Crystal	Symmetry	Functional	Electronic DOS in a window of about ±0.4 eV centered on the Fermi energy [states/eV per atom]
HfTaSe	No. 129	r2SCAN-L	0.581